First-principles data

| formula | case | functional | remark | Mg-P distance at the transition state (a bond that the reaction forms) [Å] | C-Ga distance at the transition state (a bond that the reaction forms) [Å] | Mg-C distance at the transition state (a bond that the reaction breaks, shortest of 5) [Å] | Mg-C distance at the transition state (a bond that the reaction breaks, longest of 5) [Å] | lower bound on the transition state's imaginary frequency [cm-1] |
|---|---|---|---|---|---|---|---|---|
| clean (110)-oriented GaP surface | reaction Mg(C5H5)2(g) → MgC5H5* + C5H5* (dissociative adsorption; MgC5H5 goes to the P atom and C5H5 to the Ga atom) at two bonded surface atoms (bare Ga and bare P), in-plane supercell area 1.25 nm² | r²SCAN+rVV10 | the saddle covers only part of the step | 2.79 | 2.78 | 2.29 | 3.51 | 47 |